{"formula": "LaCuAg3Si2", "sg": "Pm", "xc": "DFT-PBEsol", "D(E) averaged from about 0.4 eV below to about 0.4 eV above E_F [states/eV per atom]": 0.335, "enthalpy of mixing ΔH_mix from the Cmmm end members LaAg4Si2 and LaCu4Si2 [meV atom⁻¹]": 28.66}
{"formula": "Ti2Sn", "sg": "P63/mmc, hexagonal", "xc": "mBEEF", "D(E) averaged from about 0.4 eV below to about 0.4 eV above E_F [states/eV per atom]": 0.839}
{"formula": "TiIr4Zn2Ga", "sg": "P4/mmm, tetragonal", "case": "Ti-site Hf (HfTi), sublattice concentration 1/4", "xc": "r²SCAN+SOC", "D(E) averaged from about 0.4 eV below to about 0.4 eV above E_F [states/eV per atom]": 0.198}
{"formula": "Ca4Al3Si", "sg": "Pmm2, orthorhombic", "case": "neutral native Al interstitial (Al_i), calculated in a cell of 32 atoms", "xc": "DFT-HSE06", "D(E) averaged from about 0.4 eV below to about 0.4 eV above E_F [states/eV per atom]": 0.391}
{"formula": "Ta2MoSi2C5", "sg": "P3m1, trigonal", "case": "Si-site Ga (GaSi) (site 1 of 2), sublattice concentration 1/8", "xc": "DFT-PBEsol", "D(E) averaged from about 0.4 eV below to about 0.4 eV above E_F [states/eV per atom]": 0.413}
{"formula": "ordered Ta0.5Nb0.5C", "sg": "P4/nmm, tetragonal", "case": "Nb-site Hf (HfNb), sublattice concentration 1/8", "xc": "HSE12", "D(E) averaged from about 0.4 eV below to about 0.4 eV above E_F [states/eV per atom]": 0.254}
{"formula": "NbRu4CuAl4", "sg": "Amm2, orthorhombic", "xc": "r²SCAN+SOC", "D(E) averaged from about 0.4 eV below to about 0.4 eV above E_F [states/eV per atom]": 0.311}
{"formula": "Nb5W2Mo5", "sg": "C2/m, monoclinic", "case": "neutral missing Nb atom (VNb) (next to 6 Mo, 6 Nb and 2 W), calculated in a cell of 36 atoms", "xc": "HISS", "D(E) averaged from about 0.4 eV below to about 0.4 eV above E_F [states/eV per atom]": 0.525}
{"formula": "Sr4GaSi3", "sg": "Pmm2, orthorhombic", "case": "Ga-site Al (AlGa), sublattice concentration 1/4", "xc": "r²SCAN+rVV10", "remark": "doubtful: the average over energy may be far from the value at the Fermi level itself, and can even change the other way", "D(E) averaged from about 0.4 eV below to about 0.4 eV above E_F [states/eV per atom]": 0.334}
{"formula": "C15 NbCo2", "sg": "Fd-3m", "case": "Mo substituting for Nb, 1 in 8", "xc": "optB86b-vdW", "D(E) averaged from about 0.4 eV below to about 0.4 eV above E_F [states/eV per atom]": 1.570}
{"formula": "ZrTaC2", "sg": "R-3m, rhombohedral", "xc": "r²SCAN+SOC", "D(E) averaged from about 0.4 eV below to about 0.4 eV above E_F [states/eV per atom]": 0.246}
{"formula": "Sb2AsS2", "sg": "C2/m, monoclinic", "case": "S-site Al (AlS) (3-fold site), 12.5% Al-doped", "xc": "rVV10", "D(E) averaged from about 0.4 eV below to about 0.4 eV above E_F [states/eV per atom]": 0.233}
{"formula": "Sr3Au4Al2", "sg": "C2/m", "xc": "DFT-PBEsol", "D(E) averaged from about 0.4 eV below to about 0.4 eV above E_F [states/eV per atom]": 0.562}
{"formula": "DyCu4In", "sg": "F-43m, cubic", "case": "In-site Zn (ZnIn), sublattice concentration 1/4", "xc": "DFT-HSE06", "D(E) averaged from about 0.4 eV below to about 0.4 eV above E_F [states/eV per atom]": 0.232, "degree of spin polarisation around E_F [%]": -5.47, "net μ_spin per cell [Bohr magnetons]": 20.24, "largest local magnetic moment (spin contribution) [Bohr magnetons]": 5.038}
{"formula": "L12 Pt3Ag", "sg": "Pm-3m, cubic", "case": "Ag-site Sr (SrAg), sublattice concentration 1/8", "xc": "r²SCAN+SOC", "D(E) averaged from about 0.4 eV below to about 0.4 eV above E_F [states/eV per atom]": 0.873}
{"formula": "Fe2Pd6Au", "sg": "Fmmm", "xc": "DFT-PBEsol", "D(E) averaged from about 0.4 eV below to about 0.4 eV above E_F [states/eV per atom]": 0.825, "degree of spin polarisation around E_F [%]": -45.85, "largest local magnetic moment (spin contribution) [Bohr magnetons]": 3.214}
{"formula": "Zr2TiC", "sg": "P-6m2", "xc": "DFT (LDA)", "remark": "doubtful: the average over energy may be far from the value at the Fermi level itself, and can even change the other way", "D(E) averaged from about 0.4 eV below to about 0.4 eV above E_F [states/eV per atom]": 0.881}
{"formula": "Sr4NiPt11Ga16", "sg": "I4mm, tetragonal", "xc": "DFT-PBEsol", "D(E) averaged from about 0.4 eV below to about 0.4 eV above E_F [states/eV per atom]": 0.433}
{"formula": "Sr2Ti2O5", "sg": "P4/mmm, tetragonal", "case": "neutral C at an interstitial site (C_i), calculated in a cell of 36 atoms", "xc": "DFT-HSE06", "D(E) averaged from about 0.4 eV below to about 0.4 eV above E_F [states/eV per atom]": 0.129}
{"formula": "LaRhNiP2", "sg": "Cmme, orthorhombic", "case": "Ni-site Al (AlNi), sublattice concentration 1/6", "xc": "TM", "D(E) averaged from about 0.4 eV below to about 0.4 eV above E_F [states/eV per atom]": 0.598}
{"formula": "CrRh4Ga3", "sg": "R-3m, rhombohedral", "xc": "DFT-r2SCAN", "D(E) averaged from about 0.4 eV below to about 0.4 eV above E_F [states/eV per atom]": 0.426, "degree of spin polarisation around E_F [%]": 57.40, "largest local magnetic moment (spin contribution) [Bohr magnetons]": 3.181}
{"formula": "Ir3Co", "sg": "Pmmm, orthorhombic", "xc": "TASK", "D(E) averaged from about 0.4 eV below to about 0.4 eV above E_F [states/eV per atom]": 0.927, "degree of spin polarisation around E_F [%]": -14.87, "largest local magnetic moment (spin contribution) [Bohr magnetons]": 2.034}
{"formula": "La2Ir3NiP4", "sg": "P-4m2, tetragonal", "case": "neutral missing P atom (VP) (site 1 of 3), calculated in a cell of 40 atoms", "xc": "DFT-PBEsol", "D(E) averaged from about 0.4 eV below to about 0.4 eV above E_F [states/eV per atom]": 0.588}
{"formula": "Ta4IrRhNi16", "sg": "P-1", "xc": "DFT-PBEsol", "remark": "doubtful: the average over energy may be far from the value at the Fermi level itself, and can even change the other way", "D(E) averaged from about 0.4 eV below to about 0.4 eV above E_F [states/eV per atom]": 1.021}